Calculated properties

compound	space group	system	functional	remark	result
Mo	Im-3m, cubic	free-standing (111) nanofilm (thickness 1.18 nm), 13 atomic layers	r2SCAN	-	relaxed interlayer distance between layers 1 and 2 from the top 0.734 Å; relaxed interlayer distance between layers 2 and 3 from the top 0.725 Å; relaxed interlayer distance between layers 3 and 4 from the top 1.003 Å
interstitial O at the (011) twin boundary in C54 TiSi2	-	most stable interstitial site, one solute atom per 1.13 nm², with a the shortest axis and c the longest	r2SCAN	not checked against measurements	solute segregation energy from a bulk interstitial position in TiSi2 (negative for binding) -0.79 eV
the aqueous cleavage of the Si-N bond of Si(NH2)2(OH)-NHSiH3 (a cluster model of silicon nitride) by OH⁻	-	3 further explicit waters, etchant at 1 mol/L, associative path	B3LYP-D4/C-PCM	this method missed its lab check; ωB97M-V's Si-N barriers are far below those from measured etch rates	increase in Gibbs energy at 25 °C across the pair of points setting the barrier in ωB97M-V 77.9 kJ mol⁻¹
amorphous SiO2 with 4.1 OH per 100 Å² of surface	-	reaction O-H* + Zr(NMe2)4 → O-Zr(NMe2)3* + HNMe2 (with further changes of bonds; Zr(NMe2)4 = tetrakis(dimethylamido)zirconium), 1.45 nm² cell, gas at 10 Pa	transition-state theory on optB88-vdW//r2SCAN+rVV10	r2SCAN+rVV10 missed its lab check on sticking probabilities; an upper limit; no saddle was found; one patch of a glass that a learned potential made; the slab has a lower form	log10 of the reaction probability per impingement at T = 250 °C 0.0
bare GaN(10-10)	-	N atom (in C4H12NSi; bonded to 2 C and Si, and to Ga of the surface) of reacted SiMe3(NMe2) (split into C4H12NSi (on Ga and N) and CH3 (on Ga)), coverage 1.01 per nm²	PBEsol ΔSCF on r2SCAN+rVV10 geometries	its lab check passed, but had no case like this; other products may be lower	N 1s XPS peak position on a binding-energy scale zeroed at the adsorbate-free surface's vacuum level and calibrated with one measured line 404.97 eV; ΔBE(N 1s) vs. the substrate peak 2.89 eV
HfZrO4	P-1, triclinic	Cr incorporated on the Hf sublattice, an ordered alloy, with the pure elements as reservoirs	HSE06	a hybrid suits this metal reservoir poorly; not checked against measurements	formation energy ΔE_f with the Fermi level at the center of the bandgap 5.21 eV; thermodynamically stable charge state at E_F = E_VBM + E_g/2 -1 e; charge-state +2 formation energy (E_F at the VB maximum) 5.16 eV; charge-state +1 formation energy (E_F at the VB maximum) 5.55 eV; charge-state 0 formation energy (E_F at the VB maximum) 6.42 eV; charge-state -1 formation energy (E_F at the VB maximum) 7.94 eV
gas-phase reaction LaBr → La + Br	-	-	ωB97M(2)//PBE0-D3(BJ)	not checked against measurements; a ground state's spin is unsure; spin-orbit coupling is treated only roughly	enthalpy of bond dissociation at 298 K 432.2 kJ mol⁻¹
non-crystalline In–Ga–Zn oxide with [In]:[Ga]:[Zn] = 4:2:3	-	O vacancy (charge +1; the missing O was bonded to 2 In and 1 Ga; nearest metals Ga at 1.7 Å, In at 2.0 Å, In at 2.1 Å, In at 3.1 Å and Ga at 3.2 Å)	r2SCAN	not checked against measurements; a learned potential made the glass; this form is never the stable one in HSE06	square root of the second central moment of the full EPR spectrum due to In, Ga and H hyperfine interactions 126.2 mT; standard deviation of the full EPR spectrum due to In, Ga and H hyperfine splittings excluding the largest-contributing nucleus 71.8 mT; normalized participation ratio of the spin density (~170-atom cell) 0.093
loss of Cl⁻ from SiCl3(OSiH3) on gas-phase electron attachment to leave neutral SiCl2(OSiH3)	-	-	CCSD(T)//ωB97X-D3(BJ)	not checked against measurements	reaction threshold energy from thermochemistry at 0 K 1.31 eV
gold cluster containing 6 atoms, supported on aluminum(111)	-	lowest form found, unreacted with the surface	PBEsol	the same calculation in r2SCAN+rVV10 missed its lab check; a larger cell may hold a lower, longer shape	E_b/n relative to isolated adatoms (positive = attractive) 0.18 eV; detachment energy of one atom to an isolated adatom 0.25 eV; E_f/atom, referenced to the bulk metal -0.22 eV; binding energy per atom relative to free atoms (positive = bound) 3.95 eV; energy to split into supported clusters of 4 and 2 atoms 0.30 eV; energy to split into supported clusters of 3 and 3 atoms 0.26 eV
diamond cubic Si	Fd-3m	interstitial Zr, net spin 2 μB at charge +2 and 3 μB at charge +1	HSE06 + one-dimensional multiphonon theory	the spin is unsure; from an extrapolated curve; other routes probably dominate; such values missed their lab check badly, and real capture can be far faster	hole-capture cross section of the +1 charge state at room temperature, direct multiphonon process 1.3e-18 cm²; hole-capture cross section of the +1 charge state at 150 K, direct multiphonon process 1.9e-19 cm²; hole-capture cross section of the +1 charge state at 450 K, direct multiphonon process 3.9e-18 cm²; hole capture coefficient C_p at room temperature by direct multiphonon capture, initial charge state +1 2.1e-11 cm³/s; activation energy of the hole capture cross section near 300 K for charge state +1 0.07 eV
loss of one H atom from adsorbed CH3NC to the Cu(111) surface, leaving CH2NC* and H*	-	-	harmonic transition-state theory on r2SCAN+rVV10//rev-vdW-DF2	the same calculation in rev-vdW-DF2 missed its lab check on barriers	log10 of the rate constant of the forward reaction in s⁻¹ at 200 °C -1.6; log10 of the rate constant of the forward reaction in s⁻¹ at 300 °C 0.8; log10 of the rate constant of the forward reaction in s⁻¹ at 400 °C 2.5; log10 of the backward rate constant in site⁻¹ s⁻¹ at 300 °C and unit coverages 6.8